DFT results

r2SCAN+D4 run on As₂O₃ (space group P4₂/nmc) finished: density = 4.13 g/cm^3, energy above the lowest-energy combination of other phases = 88 meV per atom [experiment: As2O3 (phase not stated): density = 3870 kg/m³]
r2SCAN meta-GGA run on Zr₆SnBAs (space group P6̄) finished: compression modulus = 130 GPa
HSE06+D3 run on CaBi2Se2S2 (space group R-3m) finished: formation enthalpy = -1.0 eV per atom
r2SCAN+rVV10 run on IrSBr (space group R3̄), no spin finished: cell volume per atom = 20 Å³ per atom